Task: estimate the VASP (PBEsol) result for GaN grown in a hydrogen ambient (10^−2 bar, 1100 °C, anion share 1) with Mg at a doping level of 10^15 cm⁻³ (remark: hydrogen from H2 or its compound with the anion, whichever gives it the lower chemical potential).
Answer: acceptor level EA 0.218 eV

Q: What does HSE06 with PBEsol spin-orbit and vibrational shifts give for Cu2O, doped with 10^18 cm⁻³ Na, grown at 1100 °C with anion share 1 and 10^0 bar of hydrogen, annealed at 400 °C (remark: hydrogen from H2 or its compound with the anion, whichever gives it the lower chemical potential)?
A: The acceptor level EA is 0.145 eV.

Q: What does VASP (PBEsol) give for GeO2, doped with 10^17 cm⁻³ Al, grown at 950 °C with anion share 1?
A: The acceptor level EA is 0.112 eV.